First-principles data

| Crystal | Space group | Theory | Remark | Formation energy [eV atom⁻¹] |
|---|---|---|---|---|
| BiNb₂N₆ | C2/m | HSE | doubtful: it includes the strain energy of another functional's geometry | 0.7 |
| TiSc₂SrO₆ | P4/mmm | HSE | - | -2.6 |
| Al₂Ru₃Mn | P4/mmm | GGA-PBEsol | not the ground state | -0.4 |
| V₂ZrSe₆ | P3̄1m | MS-PBEl | doubtful: it includes the strain energy of another functional's geometry | -0.9 |